Calculated properties

In5Cl3I2(010) surface [C2/m, No. 12], 4.8-Å-thick slab; DFT-r2SCAN; ionization potential 5.47 eV
SnGe3C2(11-20) surface [P3m1, No. 156], 7.2-Å-thick slab; PET-MAD-S 1.6 (machine-learned potential); surface formation energy 1.07 J/m^2
PdCu [R-3m, No. 166], Va(Cu)^{0}, 32 atoms per supercell; r2SCAN+rVV10; DOS within ~0.4 eV of E_F 0.544 states/eV per atom
Cs2TiF6(110) surface [Fm-3m, No. 225], 6.4-Å-thick slab; DFT-r2SCAN; surface formation energy 0.15 J/m^2